DFT results

Fr2CuAgTiS4 [C222], -2% uniaxial strain along [010] by DFT-r2SCAN (remark: without LO-TO splitting) -> top optical phonon 421 cm⁻¹
ordered Zn0.75Cd0.25Sn2 [Pm-3m] by DFT-PBEsol (remark: doubtful: differences from other cells or methods may come from unequal k-meshes, smearings or other settings; without LO-TO splitting) -> top optical phonon 147 cm⁻¹
Pd2In3 [P-3m1], -1.6% biaxial strain in the (0001) plane by DFT-HSE06 (remark: doubtful: the k-mesh, or the interpolation on it, may be too coarse; without LO-TO splitting) -> top optical phonon 178 cm⁻¹
PtAg3 [Pm-3m] by HISS (remark: without LO-TO splitting) -> top optical phonon 174 cm⁻¹
MgY3N [Pm-3m] by DFT-PBEsol (remark: without LO-TO splitting) -> top optical phonon 348 cm⁻¹
Mg3La [Fm-3m] by PET-OMAD-S (machine-learned potential) (remark: without LO-TO splitting) -> top optical phonon 212 cm⁻¹
Cu3PSe4 [P-43m], -1% biaxial strain in the (001) plane by DFT-r2SCAN (remark: without LO-TO splitting) -> top optical phonon 323 cm⁻¹
MoSi2-type Ti2Pd [I4/mmm], -3% biaxial strain in the (100) plane by PET-OMat-S (machine-learned potential) (remark: without LO-TO splitting) -> top optical phonon 321 cm⁻¹
SrGa2O4 [P21] by DFT-PBEsol (remark: without LO-TO splitting) -> top optical phonon 763 cm⁻¹
Pb5CdS6 [C2/m] by DFT-r2SCAN (remark: without LO-TO splitting) -> top optical phonon 248 cm⁻¹
Sr4S3O [C2/m] by DFT-PBEsol (remark: without LO-TO splitting) -> top optical phonon 303 cm⁻¹
In4NPAs2 [P3m1] by DFT-PBEsol (remark: without LO-TO splitting) -> top optical phonon 486 cm⁻¹